DFT results

We ran r2SCAN on Pt substituting for Al in Ta₂AlC MAX phase (1/8 substitution) and found that its average DOS within approximately ±0.4 eV of the Fermi level is 0.345 states/eV per atom.
When the neutral Zn vacancy in Cd₂Zn₂S₃Se (Amm2) (32-atom simulation cell) is calculated with HSE06, the computed width of the largest electronic gap close to E_F is 2.200 eV and the computed occupied-unoccupied gap is 0.000 eV.
We ran PET-OMat-S (machine-learned potential) on a (100)-oriented surface of Mg₅S₄Se (I4/mmm) (film thickness 3.7 Å) and found that its specific surface energy is 0.57 J m⁻².
When Mg₂Zn₈Se₂TeS₇ (Pm) is calculated with PBEsol, the formation energy is -0.84 eV atom⁻¹.
We ran LDA on TaMo₄Se₁₀ (P1) and found that its average DOS within approximately ±0.4 eV of the Fermi level is 0.382 states/eV per atom.
When Mn substituting for Zn in cubic ZnS (1/16 substitution) is calculated with r²SCAN+rVV10, the cell spin magnetic moment is 5 μ_B and the largest single-site spin moment (m_max) is 4.305 μ_B.
We ran PBEsol on the neutral O vacancy (site 2 of 4) in BaPbTi₂O₆ (Amm2) (30-atom simulation cell) and found that its computed width of the largest electronic gap close to E_F is 1.617 eV and its computed occupied-unoccupied gap is 0.147 eV.
When Ti substituting for Pt in NiAs-type PtSn (1/16 substitution) is calculated with r2SCAN (remark: doubtful), the substitutional energy is 1.17 eV.
We ran r²SCAN+D3(BJ)-ATM on In substituting for Ge in orthorhombic perovskite ZnGeO₃ (1/8 substitution) and found that its substitutional energy is 2.49 eV.
When a sheet of ZrSSe (P2/m) (3 layers) is calculated with r²SCAN+D3(BJ), the orientationally averaged effective hole mass (harmonic average) is 0.218 m₀.
We ran optB88-vdW on a (101̄0)-oriented surface of Ca₂Cu₄SiGe (P3̄m1) (film thickness 7.1 Å) (remark: doubtful: it includes the strain energy of another functional's geometry) and found that its specific surface energy is 1.24 J m⁻².
We ran LDA on a (110)-oriented surface of HfPd₂Ag (P4/mmm) (film thickness 12.0 Å) (remark: doubtful: it includes the strain energy of another functional's geometry) and found that its specific surface energy is 1.80 J m⁻².
When Au substituting for Pt in L12 TiPt₃ (1/24 substitution) is calculated with r2SCAN, the average DOS within approximately ±0.4 eV of the Fermi level is 0.833 states/eV per atom.
We ran HSE06 on a (001)-oriented surface of BaCuGa₂ (Cmcm) (film thickness 10.6 Å) and found that its computed band gap is 0.00 eV.
When Cu substituting for Ti in TiPd₂ (I4/mmm) (1/9 substitution) is calculated with optB88-vdW, the average DOS within approximately ±0.4 eV of the Fermi level is 0.627 states/eV per atom.
We ran PET-OMat-S (machine-learned potential) on a neutral Zn-on-Si antisite in Zn₂SnSi₂O₈ (C2/m) (26-atom supercell, elemental reference states) and found that its E_f is 5.73 eV.
We ran rev-vdW-DF2 on Ca substituting for La in La₂Ir₄CuP₃ (P4̄m2) (1/6 substitution) and found that its average DOS within approximately ±0.4 eV of the Fermi level is 0.385 states/eV per atom.
We ran r2SCAN on a (100)-oriented film of ScPd₅Ag₂ (t_film ≈ 8 Å, surface ∥ parent {110}_tet) and found that its work function φ is 4.49 eV.
We ran PBEsol on HfTiRh₂Si₂ (Pmn2₁) and found that its average DOS within approximately ±0.4 eV of the Fermi level is 0.676 states/eV per atom, its VRH shear modulus G is 102.1 GPa, its polycrystalline Young's modulus (Hill) is 262.5 GPa, its largest normal-mode wavenumber at the simulation cell's Brillouin-zone center is 400.3 1/cm, its ΔE_mix vs. Pnma TiRhSi and Pnma HfRhSi is 6.62 meV/atom and its polycrystalline Poisson's ratio ν (Hill average) is 0.285.
When a (100)-oriented surface of HfFe₄Ge₂ (P4₂/mnm) (film thickness 10.4 Å) is calculated with r²SCAN+rVV10 (remark: doubtful: it includes the strain energy of another functional's geometry), the specific surface energy is 2.10 J m⁻².
We ran r2SCAN on the (010) surface of NbV2W3Mo6 (Cmmm) (4.7 Å film) and found that its average DOS within approximately ±0.2 eV of the Fermi level is 1.387 states/eV per atom.
When RbCdInI6 (P312) is calculated with PBEsol, the computed band gap is 1.76 eV.
We ran r²SCAN+SOC on the neutral Ta vacancy (site 1 of 2) in Ta₂W₂S₃Se₅ (Pm) (24-atom supercell, elemental reference states) (remark: doubtful: it includes the strain energy of another functional's geometry) and found that its E_f is 4.42 eV.
We ran r2SCAN on the (10-10) surface of MgNi3 (P63/mmc) (8.9 Å film) and found that its average DOS within approximately ±0.2 eV of the Fermi level is 0.775 states/eV per atom, its spin polarization near the Fermi level is -54.80 % and its largest single-site spin moment (m_max) is 0.680 μ_B.
We ran PET-OMat-S (machine-learned potential) on Sc₄Ir₂In (C2/m) and found that its volume is 20.2 A^3/atom.
We ran r2SCAN on a (010)-oriented surface of Rb₂TiBr₄I₂ (C2/m) (film thickness 7.5 Å) and found that its electron affinity χ is 4.83 eV.
We ran vdW-DF-C09 on a (112̄0)-oriented surface of La₃BiS₂ (P3̄m1) (film thickness 4.3 Å) and found that its computed band gap is 0.00 eV.
We ran PBEsol on Ir₃Ni (P4/mmm) and found that its elastic modulus C13 is 248.0 GPa, its elastic modulus C33 is 467.3 GPa, its elastic modulus C44 is 241.9 GPa, its polycrystalline Poisson's ratio ν (Hill average) is 0.258, its polycrystalline P-wave velocity is 5.499 km/s and its shear sound speed (polycrystalline) is 3.138 km/s.
When Mg substituting for Al in purple plague (AuAl₂) (1/32 substitution) is calculated with r2SCAN, the lattice constant a is 6.022 angstrom, the average of the 4 shortest interatomic distances from the doping site is 2.672 angstrom and the relative variation of the volume per atom is 0.570 %.
We ran r²SCAN+D4 on the neutral O vacancy (site 2 of 4) in Cu₄In₃GaO₈ (P2/m) (32-atom supercell, elemental reference states) and found that its E_f is 4.32 eV.
When a neutral Sn-on-S antisite (site 1 of 2) in Cu₂CdSnS₃Se (Cm) (32-atom simulation cell) is calculated with r2SCAN, the mean outward displacement of first-shell atoms from the defect site is 0.248 angstrom and the maximum displacement of a host atom from its unrelaxed position is 0.563 angstrom.
When a neutral Ga-on-Pd antisite (13-fold site) in Pd₄GaAl₃ (R3) (32-atom simulation cell) is calculated with PBEsol, the average DOS within approximately ±0.4 eV of the Fermi level is 0.179 states/eV per atom.